First-principles data

With rev-vdW-DF2//r²SCAN+rVV10, we obtain for the reaction Mo(NtBu)2(NMe2)* + H2 → MoH(NtBu)(NHtBu)(NMe2)* on amorphous Si3N4 with 4.3 NH2 and 4.3 NH per nm², carrying the product of N-H* + Mo(NtBu)2(NMe2)2 → N-Mo(NtBu)2(NMe2)* + HNMe2 (2.33 nm² cell) (remark: not checked against measurements; its edge-sharing tetrahedra may be unusually reactive; one patch of a glass that a learned potential made; the slab has a lower form) an activation barrier (from the adsorbed state) of 1.29 eV, a transition-state energy (relative to the separated reactants) of 1.19 eV and a reaction energy (from the separated reactants to the adsorbed products) of 0.32 eV.
Calculations on a proton bound to O at the head-to-tail 90° domain wall on (011) in polar orthorhombic (Pca21) HfO2 (a twin that exchanges b and c, by the operation (a,c,b), charge +1, defect at (0.25, 0.75, 0.25) of the non-polar parent's cell, O site 3-fold in one domain and 4-fold in the other, one defect per 74 Å² of wall, wall moving with oxygen staying in its cation tetrahedron) with r²SCAN+rVV10 (remark: not checked against measurements) yield a barrier for the same area of wall without the defect of 0.069 eV.
Calculations on a slab model of the antipolar orthorhombic Pbca HfO$_2$ (001) surface (free-standing, 6 cation layers) (indexed using lattice parameters 10.0, 5.2 and 5.0 Å, applied biaxial strain of -1.5%, nothing adsorbed) with LDA on r²SCAN+rVV10 geometries (remark: not checked against measurements) yield a surface energy (mean of both faces, relative to the equally strained crystal) of 2.07 J/m2, an energy relative to the bulk monoclinic (P21/c) phase without strain of 575.0 meV per cation, an energy of the equally strained crystal that it was cut from relative to the bulk monoclinic (P21/c) phase without strain of 31.0 meV per cation and a magnitude of the difference between its faces' vacuum levels of 0.00 eV.
With transition-state theory on optB88-vdW//r²SCAN+rVV10, we obtain for the reaction HfCp(NMe2)3 → C11H22HfN3* + H* (by C-H scission, on the surface's metal atoms; HfCp(NMe2)3 = (cyclopentadienyl)tris(dimethylamido)hafnium) on (2×1) oxygen-covered W(110) surface (½ ML in threefold sites) (1.13 nm² supercell, gas pressure 10 Pa) (remark: r2SCAN+rVV10 missed its lab check on sticking probabilities; crowded by its periodic images; with estimated vibrations) a Arrhenius activation energy of the reaction from the adsorbed state (250 °C) of 1.05 eV, a log10 of the rate constant of the reaction from the adsorbed state in s⁻¹ (250 °C) of 2.8, a log10 of the reverse rate constant in s⁻¹ (250 °C) of 4.1 and a log10 of the reaction probability per collision (250 °C) of -6.3.
Calculations on an O atom (bonded to 1 In, 1 Ga and 2 Zn; 3.88 Å from the defect) at an O vacancy holding two H (charge 0; as two H on metals; the missing O was bonded to 3 In; nearest metals In at 2.0 Å, In at 2.2 Å, In at 2.3 Å, Ga at 3.0 Å and Zn at 3.1 Å) in a-In–Ga–Zn–O with cation ratio In:Ga:Zn = 4:2:3 with HSE06 on r²SCAN geometries (remark: such values missed their lab check; a learned potential made the glass) yield a quadrupole coupling C_Q of ¹⁷O of 3.99 MHz.
With r²SCAN, we obtain for an In atom (bonded to 6 O; 2.56 Å from the defect) at an O vacancy holding two H (charge +2; as one H on metal and a hydroxyl; the missing O was bonded to 2 In, 1 Ga and 1 Zn; nearest metals In at 2.1 Å, Zn at 2.2 Å, In at 2.2 Å, Ga at 2.4 Å and Ga at 3.7 Å) in a-In–Ga–Zn–O with cation ratio In:Ga:Zn = 10:1:1 (remark: such values missed their lab check, which had only other elements; a learned potential made the glass) a quadrupole coupling C_Q of ¹¹⁵In of 231 MHz and a field-gradient asymmetry η of 0.38.
Calculations on an extra Li atom in amorphous Zr2Al2O7 (mean over cells' lowest sites) with HSE06 on r²SCAN geometries (remark: not checked against measurements; a learned potential made the glass; charge or spin leaves the guest in some cells) yield a transition level above valence band (+1/0) of 4.53 eV.
Calculations on H trapped at a vacancy in Os (P63/mmc) (vacancies in equilibrium, under 1 bar of H2, if no compound forms) with PBEsol on rescaled r²SCAN geometries (remark: not checked against measurements) yield a log10 of the solubility in H atoms per host atom (100 °C) of -48.0, a log10 of the solubility in H atoms per host atom (400 °C) of -28.0 and a log10 of the solubility in H atoms per host atom (800 °C) of -18.7.
Calculations on the gas-phase oxidative addition of SiH$_2$Cl$_2$ to Rh(CH$_2$CHCH$_2$)(CO)$_2$ to form Rh(CH$_2$CHCH$_2$)(SiH$_2$Cl)Cl(CO)$_2$ with ωB97X-D3(BJ) yield an activation entropy at 298 K and 1 bar (from separated reactants, singlet path) of -185.6 J/(mol K) and a zero-point contribution to the activation enthalpy (from separated reactants, singlet path) of 4.3 kJ/mol.
Calculations on an O atom (bonded to 2 In, 1 Ga and 1 Zn; 3.83 Å from the defect) at an O vacancy holding one H (charge +1; as H on metal; the missing O was bonded to 1 In and 2 Zn; nearest metals Zn at 2.0 Å, Zn at 2.2 Å, In at 2.5 Å, Zn at 3.0 Å and In at 3.1 Å) in a-In–Ga–Zn–O with cation ratio In:Ga:Zn = 2:1:3 with HSE06 on r²SCAN geometries (remark: such values missed their lab check; a learned potential made the glass; the sign means little, as η is near 1) yield a quadrupole coupling C_Q of ¹⁷O of 3.20 MHz.
With r²SCAN, we obtain for Sn substituted at the Ta position in non-crystalline Ru$_{50}$Ta$_{50}$ (avg. over sites) (remark: not checked against measurements; a learned potential made the glass; only 2 sites gave a value) a substitution energy (against bulk Sn and bulk Ta) of 0.47 eV.
With transition-state theory on rev-vdW-DF2//r²SCAN+rVV10, we obtain for the reaction SiH2Cl2(g) → SiHCl2* + H* (dissociative adsorption; SiHCl2 goes to the Ge atom and H to the Si atom) at the two atoms of one dimer (bare Si and bare Ge) on clean Si(001)-2×1 (2.36 nm² cell) (remark: r2SCAN+rVV10 missed its lab check on barriers) a log10 of the rate constant of crossing the barrier in s⁻¹ (from the adsorbed state, 800 °C) of 9.8 and a log10 of the rate constant of crossing the barrier in s⁻¹ (from the adsorbed state, 1000 °C) of 10.1.
Calculations on the reaction RuCp2 → C10H9Ru* + H* (by C-H scission, with the H going to the surface's N; RuCp2 = bis(cyclopentadienyl)ruthenium) at a full inhibitor layer of trimethoxy(propyl)silane (bound by Si(nPr)(OMe)3 → SiC5H13O2* + CH3O*; 1.7 per nm²), less one molecule per cell, on TiN(100) (clean surface) (1.78 nm² supercell) with optB88-vdW//r²SCAN+rVV10 (remark: not checked against measurements) yield a transition-state energy (relative to the separated reactants) of 0.10 eV, an activation barrier (from the adsorbed state) of 1.13 eV, a shift of the transition-state energy by the inhibitor (inhibited less uninhibited surface, each at its best site) of -0.21 eV and a reaction energy (from the separated reactants to the adsorbed products) of -0.12 eV.
With harmonic transition-state theory on rev-vdW-DF2, we obtain for the elementary step N$_2$H$_4$* → 2NH$_2$* on the Mo(321) surface (remark: this method missed its lab check on barriers) a log10 of the forward rate constant in s⁻¹ (200 °C) of 12.6, a log10 of the forward rate constant in s⁻¹ (300 °C) of 12.8, a log10 of the forward rate constant in s⁻¹ (400 °C) of 12.9, a log10 of the backward rate constant in s⁻¹ (300 °C, per site at unit coverages) of -18.5 and a log10 of the reaction probability per collision from the gas (300 °C) of 0.0.
Calculations on a C atom (in CH3; bonded to 3 H, and to Al of the surface) of reacted SiMe3(NMe2) (split into C4H12NSi (on Al and N) and CH3 (on Al)) on pristine AlN (10$\bar{1}$0) facet (adsorption density 1.08 nm⁻²) with r²SCAN on r²SCAN+rVV10 geometries (remark: other products may be lower) yield a Bader charge of C (ground state) of -0.71 e, a Bader charge of C (with the core hole, counting its charge) of -1.37 e and an adsorbate's gain of Bader electrons with the core hole (which overstates the charge transfer) of 0.18.
With LAK on r²SCAN geometries, we obtain for SiGe (F-43m) with C on 6.25% of the Si sites (1.5×10²¹ cm⁻³) (ordered alloy, periodic array of neutral dopants, at the undoped r2SCAN lattice, no spin-orbit coupling) (remark: the same calculation in HSE06 missed its lab check; other states lie between the host-like edges) a theoretical change in the band gap on doping (between the host-like band edges) of 0.011 eV.